Calculations on the (010) surface of Mg3ZnO4 (Cmmm) with DFT-r2SCAN yield a surface energy per unit area of 1.02 J m-2.